DFT results

According to HSE06-D3(BJ)//r²SCAN+rVV10, the reaction O-H* + GeCl4 + pyridine → O-GeCl3* + pyridine·HCl (first ligand exchange) on α-cristobalite SiO2(101) surface with 4.9 single silanol groups/nm² (slab area 1.63 nm² per cell) (remark: not checked against measurements) has a coadsorption energy of both molecules in the pre-reaction state, negative when bound of -1.48 eV, an overall reaction energy ΔE (isolated reactants → isolated products) of -0.43 eV, a reaction energy from separated reactants to separated products at the most favorable site found of -0.60 eV, a ΔE_rxn from separated reactants to products still adsorbed on the surface of -1.78 eV and a desorption energy of the gas-phase product of 1.35 eV.